First-principles data

formula	space group	case	method	remark	result
monoclinic Hg6Zn3Cd3Se4Te8	C2, No. 5	-	r2SCAN meta-GGA	-	energy relative to the composition-weighted average of Hg3Zn3Se2Te4 and Hg3Cd3Se2Te4 in their Pmm2 forms -2.133 meV atom⁻¹
cubic MoFe4Pt	F-43m, No. 216	neutral Mo vacancy (VMo), cell size N_atoms = 24	rMS-RPBEl	doubtful	electronic DOS in a window of about ±0.4 eV centered on the Fermi energy 0.787 states/eV per atom; spin polarization near EF -12.72 %; total magnetic moment per cell 34.01 μ_B; largest atomic spin magnetic moment 2.346 μ_B
rhombohedral Pd3AuP8	R-3, No. 148	-	HSE06 hybrid DFT	-	electronic DOS in a window of about ±0.4 eV centered on the Fermi energy 0.298 states/eV per atom; G_VRH 76.65 GPa; VRH Young's modulus 196.6 GPa; C11 244.0 GPa; C12 93.43 GPa; C13 112.8 GPa
orthorhombic V3Cr3Mn2	Pmmm, No. 47	Ni on the Cr site (Ni_Cr) (next to 2 Cr and 6 V), 1 out of 12	r2SCAN meta-GGA	-	unit cell dimension a 4.030 Å; b lattice parameter 4.049 Å; lattice constant c 5.713 Å; average of the 8 shortest interatomic distances from the doping site 2.503 Å; change in cell volume per atom -0.175 %
trigonal Ga5AlN3As3	P31m, No. 157	-	HSE06 hybrid DFT	doubtful: it includes the strain energy of another functional's geometry	ΔEf -0.23 eV/atom
trigonal WCuAl	P3_112, No. 151	(0001) surface, film thickness 10.6 Å	r2SCAN meta-GGA	-	electronic DOS in a window of about ±0.2 eV centered on the Fermi energy 0.643 states/eV per atom
orthorhombic Ni3CuAl2	Cmmm, No. 65	(100) surface, film thickness 3.5 Å	DFT (PBEsol)	-	surface energy γ 2.26 J/m2
cubic ScRhCuAl	F-43m, No. 216	-	SevenNet-0 (machine-learned potential)	-	lowest optical-branch frequency at the BZ center (negative for an imaginary mode) 82.03 cm-1
orthorhombic CaAuAl2	Cmcm, No. 63	Pb on the Al site (PbAl), 1 out of 16	HSE06 hybrid DFT	-	substitutional energy 0.57 eV
monoclinic La2Cu2O5	C2/m, No. 12	(100) surface, film thickness 18.3 Å	r2SCAN meta-GGA	doubtful	work function Φ 4.44 eV
orthorhombic K2PtSb2	Cmcm, No. 63	(010) surface, film thickness 14.5 Å	SCAN+rVV10	-	theoretical Eg^dir 0.572 eV
monoclinic FeNb2S6	C2/m, No. 12	-	MACE-MPA-0 (machine-learned potential)	doubtful: it includes the strain energy of another functional's geometry	ΔEf -0.75 eV/atom
trigonal K2PdNiH6	P-3m1, No. 164	neutral Ni self-interstitial (Ni_i), cell size N_atoms = 30	DFT-LDA	-	electronic DOS in a window of about ±0.4 eV centered on the Fermi energy 0.130 states/eV per atom
monoclinic Li3Ba2TaN4	C2/c, No. 15	(001) surface, film thickness 9.6 Å	HSE06 hybrid DFT	-	average nearest-neighbour interatomic distance 2.088 Å; height difference between the highest and lowest nuclei in the film 8.664 Å; minimum atomic pair distance r_min 1.937 Å
monoclinic Ba4CoNi3Ga8	Cm, No. 8	-	PBEsol+DMFT	-	largest long-lived d-shell local moment in the paramagnetic state 0.315 μ_B; largest unscreened (instantaneous) d-shell local moment 1.418 μ_B; quasiparticle mass enhancement 1/Z 1.188
monoclinic ordered Zr0.5Ti0.5Se2	P2/m, No. 10	Ag on the Zr site (AgZr), 1 out of 4	r2SCAN+rVV10	-	electronic DOS in a window of about ±0.4 eV centered on the Fermi energy 0.293 states/eV per atom
orthorhombic K2CuNbSe4	Fddd, No. 70	(100) surface, film thickness 5.7 Å	DFT (PBEsol)	-	theoretical band-gap energy 0.25 eV
orthorhombic SnSi3CGe3	Amm2, No. 38	(010) surface, film thickness 20.6 Å	DFT-LDA	-	work function Φ 4.77 eV
orthorhombic HfNb2Pd15Si3	Cmmm, No. 65	-	r2SCAN meta-GGA	-	average bond length from Hf to its 12 closest atoms 2.817 Å
cubic FeRh2In	Fm-3m, No. 225	-	DFT (PBEsol)	-	electronic DOS in a window of about ±0.4 eV centered on the Fermi energy 1.002 states/eV per atom; spin polarization near EF -73.89 %; largest atomic spin magnetic moment 3.273 μ_B
scheelite-type LuVO4	-	Ba on the Lu site (Ba_Lu), 1 out of 4	AM05	doubtful: it includes the strain energy of another functional's geometry	substitutional energy 4.35 eV
BaAg3In	I4mm	-	SCAN+rVV10	doubtful: it includes the strain energy of another functional's geometry	ΔEf -0.25 eV/atom
tetragonal Y7TaIr6Au2	I4/mmm, No. 139	intermediate pair	r2SCAN+SOC	doubtful: it includes the strain energy of another functional's geometry	pair association energy (negative favors association) -0.005 eV
Mg3Y2	P4/mmm	-	PET-MAD-S 1.6 (machine-learned potential)	-	C44 37.14 GPa; Hill-averaged Poisson ratio 0.272; speed of sound (longitudinal, polycrystalline) 4.683 km s⁻¹; polycrystalline transverse sound velocity 2.620 km s⁻¹; Debye temperature from elastic constants 290.0 K